Computed values

## PH3 adsorbed on Si(110), with one H on each top Si atom, coverage 0.80 per nm², intact
ωB97M-V//r²SCAN+rVV10 results
remark: not checked against measurements
adsorption energy (negative if bound): -0.18 eV

## amorphous In-Ga-Zn oxide (In:Ga:Zn = 2:3:1), Ga atom (with a share of the trapped electrons; neighbours O at 1.89, 1.90 and 1.93 Å; nearest metal In at 2.60 Å; 2.55 Å from the defect) at interstitial H (charge -1; as a hydroxyl; nearest metals Ga at 2.5 Å, In at 2.5 Å, Ga at 2.6 Å, Ga at 3.0 Å and Ga at 3.0 Å)
HSE06 ΔSCF on r²SCAN geometries results
remark: not checked against measurements; a learned potential made the glass; it may ionize in a larger cell; metals trap two of the electrons, and in HSE06 such forms are almost never as stable as charge +1; without the cell's charged background, about 0.2 eV higher per unit of positive charge
Ga 2p core-level shift (CLS) from the mean Ga binding energy in the pristine film: -0.82 eV

## gaseous CoCp(CO)(PH3), name: carbonyl(cyclopentadienyl)(phosphine)cobalt
ωB97M-V//ωB97X-D3(BJ) results
remark: spin-contaminated
weight of Co-centered 3d orbitals in the relaxed anion's excess-electron orbital: 62 %
weight of C-centered 2p orbitals in the relaxed anion's excess-electron orbital: 16 %
weight of C-centered 2s orbitals in the relaxed anion's excess-electron orbital: 6 %
weight of P-centered 3s orbitals in the relaxed anion's excess-electron orbital: 4 %
root-mean-square radius of the excess electron's orbital at the optimized anion geometry: 1.7 Å

## InGaZnO₄ with an amorphous structure, H atom (of a hydroxyl; nearest O at 0.973 and 2.25 Å; its O has Zn at 1.93 Å (which has 4 O), In at 2.25 Å (5 O), In at 2.33 Å (4 O)) at interstitial H (charge -1; as a hydroxyl; nearest metals Zn at 2.4 Å, Ga at 2.6 Å, In at 2.6 Å, In at 2.9 Å and Zn at 3.2 Å)
LAK on r²SCAN geometries results
remark: such values missed their lab check, which had only other elements; a learned potential made the glass; it may ionize in a larger cell; metals trap two of the electrons, and in HSE06 such forms are almost never as stable as charge +1; includes a lasting rearrangement of the glass
quadrupolar coupling C_Q(²H): 0.276 MHz
EFG asymmetry parameter η: 0.04

## monoclinic gallia, substitutional Cl on the O site (ClO), most stable geometry for each charge state
DFT-HSE06 results
remark: not checked against measurements
formation enthalpy change ΔH_f of the defect (q = +1, E_F = E_VBM) at -1.5% hydrostatic volumetric strain: 166 meV
formation enthalpy change ΔH_f of the defect (q = +1, E_F = E_VBM) at +1.5% hydrostatic volumetric strain: -162 meV
formation enthalpy change of the defect in charge state +1 with -2% equibiaxial strain in the (001) plane, Fermi energy at the valence-band edge: 224 meV
formation enthalpy change of the defect in charge state +1 with +2% equibiaxial strain in the (001) plane, Fermi energy at the valence-band edge: -94 meV
ΔE^f (q = +1, E_F = E_v, σ ∥ [100], ε = -1%): 5 meV
ΔE^f (q = +1, E_F = E_v, σ ∥ [100], ε = +1%): -4 meV

## gaseous NbF2Cl2, name: dichlorodifluoroniobium
ωB97X-D3(BJ) results
q_Hirshfeld(Nb): 0.86 e
net charge on each F atom from Hirshfeld population analysis: -0.24 e
net charge on each Cl atom from Hirshfeld population analysis: -0.19 e
integrated spin density on the Nb atom (Hirshfeld partitioning): 0.80
Hirshfeld spin population ρ_spin of each F: 0.02
Hirshfeld spin population ρ_spin of each Cl: 0.08

## dissociative electron ionisation of an isolated HN₃ molecule giving neutral NNN, H⁺ and 2 outgoing electrons, parent molecule: hydrazoic acid
ωB97M-V//ωB97X-D3(BJ) results
thermodynamic threshold energy at 0 K: 17.23 eV

## a-SiO₂ with an OH site density of 4.1 sites/nm², reaction O-H* + PH3 → O-PH2* + H2, slab cell with a surface area of 1.45 nm²
HSE06-D3(BJ)//r²SCAN+rVV10 results
remark: r2SCAN+rVV10 missed its lab check on barriers; one patch of a glass that a learned potential made; the slab has a lower form
energy barrier with respect to the adsorbed state: 3.07 eV
E_TS relative to the separated reactants: 2.51 eV

## amorphous indium gallium zinc oxide (In:Ga:Zn = 2:1:3 in atomic ratio) with interstitial hydrogen, S7 (162-atom structural model)
DD-PBE0 + transition-state theory with r²SCAN prefactors results
remark: a learned potential made the glass; the activation energy is too high, to judge by measurements
E_a from an Arrhenius fit of the defect diffusivity over 100–400 °C, charge state +1: 1.25 eV
log D_0 (base 10, D_0 in cm²/s) from the Arrhenius relation D = D_0 exp(-E_a/kT), q = +1, 100 to 400 °C: -1.4

## bare Ru(0001), surface Ru atom (bonded to 9 Ru, and to Cl and Mo of the adsorbate; 0.1 Å above the adsorbate-free surface's top heavy atom; one of 2 alike) beside the adsorbed product of the step MoCl3* → MoCl2* + Cl* (earlier: MoCl5 dissociates at its bond to Cl, then the fragment gives Cl to the face), coverage 0.99 per nm²
r²SCAN on r²SCAN+rVV10 geometries results
remark: the product may have lower forms
Bader atomic charge q(Ru) in the electronic ground state: 0.08 e
Ru Bader charge (core-hole state, incl. hole charge): -0.20 e
spread of the Ru 3d5/2 initial-state shifts across like atoms (highest minus lowest): 0.05 eV

## gas-phase protolysis Hf(N(CH3)2)4 + HCl → Hf(N(CH3)2)3Cl + HN(CH3)2
ωB97X-D3(BJ) results
bond length r(Hf–N) (reactant 1, reacting bond): 2.05 Å
Mayer bond order (MBO) of the reactive Hf–N bond in the first reactant: 1.04
q_Hirshfeld(Hf) in the first reactant: 0.70 e
reacting H-Cl bond distance in reactant 2: 1.28 Å
Mayer bond order (MBO) of the reactive H–Cl bond in the second reactant: 0.99

## polar orthorhombic (Pca21) Hf0.5Zr0.5O2 with Y on 12.5% of the cation sites, Ti on 6.25% of the cation sites and compensating vacancies on 3.12% of the O sites, stress-free, one quasi-random Hf13Zr13Y4Ti2O62 cell, single domain, axis 1 the long one and 3 along the polarization as counted from fluorite
DFT (LDA) results
remark: not checked against measurements; the polar phase is strongly distorted
elastic modulus C11: 356 GPa
elastic modulus C22: 400 GPa
elastic modulus C33: 393 GPa
elastic modulus C23: 138 GPa
elastic modulus C13: 120 GPa
elastic modulus C12: 152 GPa

## Zn-substituted polar orthorhombic ZrO₂ with Zn on 3.12% of cation sites and 1.56% of the O sites vacant to compensate it, single-domain (001) epitaxial film at -2% in-plane biaxial strain, single Zr₃₁ZnO₆₃ SQS, 1 ∥ long axis, 3 ∥ polarization defined relative to the fluorite phase
DFT-r2SCAN results
remark: not checked against measurements
elastic modulus C11: 406 GPa
elastic modulus C22: 375 GPa
elastic modulus C33: 398 GPa
elastic modulus C23: 144 GPa
elastic modulus C13: 126 GPa
elastic modulus C12: 177 GPa

## P-4m2 Si₃Ge with 7.5×10²⁰ Sn atoms/cm³ occupying 6.25% of the Ge positions, ordered-alloy model without spin-orbit coupling, periodic arrangement of neutral dopant atoms, undoped bulk r2SCAN cell dimensions
HSE06 on r²SCAN geometries results
remark: not checked against measurements
electron–dopant scattering potential (rms matrix element × cell volume) for states 0.57 Å⁻¹ apart and 0.21 eV from the band edge: 5 eV Å³

## dissociation of gaseous GeClI₂⁺ into GeClI and I⁺
ωB97M-V//ωB97X-D3(BJ) results
remark: not checked against measurements
fragmentation energy at 0 K: 3.26 eV

## amorphous Si₃N₄ with 4.3 NH₂/nm² and 4.3 NH/nm² vs amorphous SiO₂ with 4.1 OH/nm², initial uptake of MoCl5 with no inhibitor, precursor pressure of 10 Pa
transition-state theory on HSE06-D3(BJ)//r²SCAN+rVV10 (no better than guessing on published processes) results
remark: r2SCAN+rVV10 missed its lab check on sticking probabilities; first steps on ideal surfaces, not a film's selectivity; one patch of a glass that a learned potential made; the slab has a lower form; this approach missed its lab check on selectivity; uptake on Si3N4 may be too high; uptake on SiO2 may be too low
log10 of the Si₃N₄/SiO₂ uptake rate ratio at 250 °C: 0.3
log10 of the Si₃N₄/SiO₂ uptake rate ratio at 400 °C: 1.1
log10 of the Si₃N₄/SiO₂ uptake rate ratio at 550 °C: 1.6